DFT results

Calculations on S_Co at the Σ11 (113)[1-10] symmetric tilt grain boundary in CaF2-type CoSi2 (most stable site, solute coverage of 1 atom per 0.94 nm²) with DFT (r2SCAN) yield a d_min(S-Si) at the S solute of 2.18 angstrom, a d_min(S-Co) at the S solute of 2.22 angstrom, a Bader charge of the sulfur solute of -1.35 e and a Voronoi volume of the S solute of 14.1 Å^3.